Calculated properties

compound & space group & theory & DOS at the Fermi level [per eV per atom] \\
\hline
triclinic Cu7 Mn11 O24 & P1 & r²SCAN+U & 0.059 \\
tetragonal Sb2 Sn1 Zr2 & P4/mbm & DFT-r2SCAN & 0.50 \\
tetragonal Ga4 Pt3 Y2 Zn1 & P$\bar{4}$m2 & DFT-r2SCAN & 0.53 \\
orthorhombic Ag1 Ga2 Ge1 Sr1 & Imm2 & DFT-r2SCAN & 0.23 \\
Ti4Ir2Pt3 & C2/m & DFT-r2SCAN & 0.62 \\
ScTi3 & P63/mmc & DFT-r2SCAN & 0.86 \\
triclinic S8 Sr1 Ta4 & P$\bar{1}$ & r²SCAN+rVV10 & 0.37 \\
Y6AsTe3Se2 & C2/m & r²SCAN+rVV10 & 0.36 \\
tetragonal In2 La12 Ru3 & I4/mmm & DFT-r2SCAN & 1.07 \\
monoclinic Pd1 Se7 Ta2 & C2/m & r²SCAN+rVV10 & 0.099 \\
triclinic Al3 Ca8 & P$\bar{1}$ & DFT-r2SCAN & 0.34 \\
triclinic Ag2 Au7 Zn2 & P$\bar{1}$ & DFT-r2SCAN & 0.26 \\
monoclinic Al4 Ca3 Zn2 & C2/m & DFT-r2SCAN & 0.33 \\
orthorhombic Fe1 Mn1 Si1 & Pnma & DFT-r2SCAN & 0.29 \\
cubic Nb1 Ta2 Ti1 & F$\bar{4}$3m & DFT-r2SCAN & 1.41 \\
orthorhombic Ge6 Pt1 Y2 & Amm2 & DFT-r2SCAN & 0.23 \\
hexagonal Co3 Ga2 La1 & P6/mmm & DFT-r2SCAN & 0.52 \\
hexagonal Ag1 Al2 Mg6 & P$\bar{6}$2m & DFT-r2SCAN & 0.38 \\
orthorhombic Ga3 Mn4 Zn1 & Pmmm & DFT-r2SCAN & 0.52 \\
TiPd4Cu & C2/m & DFT-r2SCAN & 0.42 \\
tetragonal Al2 Pt3 Zn1 & P4/mmm & DFT-r2SCAN & 0.36 \\
Pd2AgGa8 & C2/m & DFT-r2SCAN & 0.28 \\
monoclinic Au6 Ge2 Sb1 & C2/m & DFT-r2SCAN & 0.35 \\
Al3Si & Pm-3m & DFT-r2SCAN & 0.36 \\
tetragonal La2 Mn1 Pd3 Sn4 & P$\bar{4}$m2 & DFT-r2SCAN & 0.40 \\
Cr5Rh6Sn & Immm & DFT-r2SCAN & 0.82 \\
monoclinic Ca2 In1 Rh2 & C2/c & DFT-r2SCAN & 0.43 \\
Y2RhPt3Al4 & P-4m2 & DFT-r2SCAN & 0.64 \\
monoclinic Ag1 Fe1 La3 & C2/m & DFT-r2SCAN & 0.86 \\
Mg2Ru5B4 & Pbam & DFT-r2SCAN & 0.41 \\
Cr3Sn2Se6 & C2/m & DFT-r2SCAN & 0.32 \\
orthorhombic Ni2 Sr1 Zn2 & Fddd & DFT-r2SCAN & 0.44 \\